a free-standing (101) film of 6 cation layers cut from tetragonal (P42/nmc) ZrO2, indexed on a 3.6 × 3.6 × 5.2 Å cell, with 2 H2O taken up on each face, doped with 2 La for Zr and 1 O vacancy per 45 Å² cell, dopants in the second cation layer | r2SCAN on r2SCAN+rVV10 geometries (remark: the same calculation in r2SCAN+rVV10 missed its lab check; includes a lasting rearrangement of the host) | segregation energy from the film's middle (negative if favorable) -0.227 eV per La
OH-terminated α-cristobalite SiO2(101) bearing 4.9 single Si–OH groups per square nanometer, adsorbed product of the step O-Sb(OEt)2* + Sb(SiMe3)3 → O-Sb(OEt)(Sb(SiMe3)2)* + SiMe3(OEt) (earlier: Sb(OEt)3 binds at O-H and loses OEt as EtOH), coverage 0.61 × 10¹⁴ cm⁻² | r2SCAN on r2SCAN+rVV10 geometries (remark: the product may have lower forms) | shift of the vacuum level by the adsorbate (relative to the adsorbate-free surface) -0.90 eV
elementary step Ni(CH3N(CH3)CH2C(CH3)O)_ad → Ni_ad + CH3N(CH3)CH2C(CH3)O_ad on aluminum-terminated NiAl(100) | r2SCAN+rVV10//rev-vdW-DF2 (remark: this method puts whole depositions too far uphill) | reaction energy (each species adsorbed separately) -0.29 eV
Ge(100)-(2×1), with one Cl on each dimer atom, after adsorbing 12.5 O per nm², reaction 1/2 O2(g) → O(surface), 1.28 nm² cell | r2SCAN+rVV10 (remark: this method missed its lab check on metals; a rebuilt layer, which a real surface needn't reach) | mean reaction energy (from zero up to this coverage) -2.56 eV | mean reaction energy (from 6.2 per nm² up to this coverage) -2.60 eV
titanium disilicide (TiSi2) (space group Fddd, orthorhombic), complex formed by C in an interstitial position and a Si vacancy, a < b < c axis setting | RPBE (remark: not checked against measurements) | formation energy relative to that of C on Si's site -0.06 eV | formation energy relative to that of C's most stable site (extreme Ti-rich limit, where a native defect costs no energy) 0.24 eV | formation energy relative to that of C's most stable site (extreme Si-rich limit, where a native defect costs no energy) 2.01 eV | formation energy relative to that of C's most stable site (chemical potentials midway between their two extremes) 1.08 eV
a 6-atom Re cluster on Ti(0001), unreacted with the surface | r2SCAN+rVV10 (remark: this method missed its lab check; a larger cell may hold a lower, longer shape; the slab's magnetism may be an artefact) | energy of the heaped or upright form less the flat-lying form 1.31 eV
first intermediate of Al–As bond scission in Al(OH)2(H2O)-AsH2 (AlAs cluster model) by HF in water, 3 further explicit waters, etchant at 1 mol/L, a path on which the metal first binds the new group; at this point: with the bond whole and a new group other than water on the metal | ωB97M-V/SMD//B3LYP-D4 | Al-As Wiberg bond order (bond to the leaving group) 0.86 | intrinsic atomic orbital charge on the central Al 1.35 e | intrinsic atomic orbital charge on the leaving As -0.29 e | Al-F Wiberg bond order (new bond) 0.55
TaSi2 (space group P6222), C40 structure, in shear on (0001) along [01-10], other stresses relaxed | RPBE | true shear stress (at 1.4% shear strain) 1.86 GPa | true shear stress (at 3.5% shear strain) 4.62 GPa | true shear stress (at 7% shear strain) 9.05 GPa | true shear stress (at 10.5% shear strain) 13.1 GPa | true shear stress (at 14% shear strain) 16.4 GPa | true shear stress (at 17.5% shear strain) 18.7 GPa
4H-silicon carbide, complex formed by an As atom occupying a Si lattice site and a Cl atom occupying a C lattice site, Si on h and C on k, m = 0 μB at charge +2, m = 1 μB at charge +1, q = +1 in a metastable configuration | r2SCAN + one-dimensional multiphonon theory with HSE06 coupling (remark: other routes probably dominate; such values missed their lab check badly, and real capture can be far faster) | direct multiphonon capture cross-section at 300 K (hole capture at charge +1) 1.8e-24 cm²
the aqueous cleavage of the Sc-O bond of ScF2(H2O)-OSc(OH)2(H2O) (a cluster model of Sc2O3) by water, 3 further explicit waters, in pure water, hydrolysis | r2SCAN-D4/SMD//B3LYP-D4 (remark: this method missed its lab check; includes the metal's uptake of water; the metal may hold too few waters; forms with a further bridge, which can be much lower, were left out) | Gibbs energy of the reactant complex relative to the separated reactants (25 °C) -91.0 kJ/mol | Gibbs energy of the transition state relative to the separated reactants (Sc-O breaks, 25 °C) -48.9 kJ/mol | Gibbs energy of the product complex relative to the separated reactants (25 °C) -63.5 kJ/mol
3C-SiC (F-43m) containing 3.0×10²¹ cm⁻³ of substitutional Mg_Si (6.25% of the Si sublattice), periodically doped with neutral impurities, r2SCAN cell parameters from before doping | DFT (r2SCAN) (remark: not checked against measurements) | mean linear lattice strain if the cell were freed 0.736 % | linear lattice strain per dopant density 2.44 Å³ | computed change in the band gap from the dopants' lattice strain alone 0.014 eV
Ru(PF3) adsorbate on RuSi(110) in the CsCl structure, terminated by both Ru and Si, carrying 6.2 preadsorbed P per nm², surface cell area 0.97 nm² | rev-vdW-DF2 | shortest bond from adsorbate Ru to surface P 2.24 Å | shortest bond from adsorbate Ru to surface Si 2.37 Å | shortest bond from adsorbate Ru to surface Ru 2.90 Å | Ru-P bond length within the adsorbate 2.28 Å | F-P bond length within the adsorbate 1.58 Å